First-principles data

Within DFT (r2SCAN), the lithium silver titanium fluoride Li2AgTiF8 in Cmmm is found to have a magnetic moment of 0.0 μB per atom.
warwickite-type MgFeO(BO3) was studied in r2SCAN+U, where its atomic volume equals 10 A^3/atom.
Within DFT (r2SCAN), intermetallic Y2Zn2Sn in P4/mbm is found to have a bandgap calculated with spin–orbit coupling (SOC) of 0.00 eV.
ilmenite-type CdGeO3 was studied in DFT (r2SCAN), where its bulk elastic modulus equals 176 GPa.
C19H15NO3S in P-1 was studied in r2SCAN+rVV10 shifted to the HSE06 gap, where its static refractive index n(0) equals 1.97, its ε_inf equals 3.88, its real part of the complex refractive index at 589 nm equals 2.16, its long-wavelength birefringence equals 0.566, its 589 nm birefringence equals 0.840 and its direct absorption edge (α = 1 μm⁻¹) equals 2.50 eV.
intermetallic La3Pd3Ga8 in Immm was studied in DFT (r2SCAN), where its density of states at the Fermi level equals 0.42 per eV per atom.
Within DFT (r2SCAN), the actinium palladium hydride AcPd4H6 in P1 is found to have a minimum palladium–hydrogen bond distance d_min of 1.74 Å and a minimum actinium–hydrogen bond distance d_min of 2.63 Å.
Within r2SCAN+rVV10, the sodium zirconium bromide Na2ZrBr6 in R-3 is found to have an energy above the ground-state hull of 0.0 meV atom⁻¹, a cohesive energy E_c of 3.60 eV/atom and a ρ of 3.81 g/cm³.